Simulation summary

Crystal	Case	Method	Remark	Effective correlation energy U_eff at charge state 0 [eV]
interstitial C near the interface of SiO2 on the polar faces of 4H-SiC	2.1 Å into the amorphous SiO2 from interface 1, the Si face, (0001), of 4H-SiC against SiO2, bonded to 1 O at charge +2, bonded to 1 H + 1 O + 1 Si at charge -1	HSE06 hybrid DFT	one site in one model; the defect moves or rebonds away from this site; this method missed its lab check	3.42